Nb2Y2GeSi [P4mm]
functional: r2SCAN meta-GGA
permittivity at 633 nm (ε1): 7.5
permittivity at 633 nm (ε2): 19

Ga3CuLa [I-4m2]
functional: r2SCAN meta-GGA
permittivity at 633 nm (ε1): 4.3
permittivity at 633 nm (ε2): 22

Ta2Ru5ZnB2 [P4/mbm]
functional: r2SCAN meta-GGA
permittivity at 633 nm (ε1): 16
permittivity at 633 nm (ε2): 25

GeNbS2 [P63/mmc]
functional: r2SCAN meta-GGA
permittivity at 633 nm (ε1): 11
permittivity at 633 nm (ε2): 12

MgSi [P21/m]
functional: r2SCAN meta-GGA
permittivity at 633 nm (ε1): 8.4
permittivity at 633 nm (ε2): 20

MnFe6Ge [P-6m2]
functional: r2SCAN meta-GGA
permittivity at 633 nm (ε1): 6.9
permittivity at 633 nm (ε2): 30

Sn3Au2Y2 [Cmcm]
functional: r2SCAN meta-GGA
permittivity at 633 nm (ε1): -9.9
permittivity at 633 nm (ε2): 29

RuFeTaTi [P4mm]
functional: r2SCAN meta-GGA
permittivity at 633 nm (ε1): 9.7
permittivity at 633 nm (ε2): 31

PtCo2Zr2 [P4/mbm]
functional: r2SCAN meta-GGA
permittivity at 633 nm (ε1): 0.07
permittivity at 633 nm (ε2): 24

CdGeBi2 [I-42d]
functional: r²SCAN+rVV10
permittivity at 633 nm (ε1): 9.6
permittivity at 633 nm (ε2): 12

Ca2Cu3Ga4Al [P-4m2]
functional: r2SCAN meta-GGA
permittivity at 633 nm (ε1): -7.3
permittivity at 633 nm (ε2): 14

Cu4La3Ge4 [Immm]
functional: r2SCAN meta-GGA
permittivity at 633 nm (ε1): 4.2
permittivity at 633 nm (ε2): 14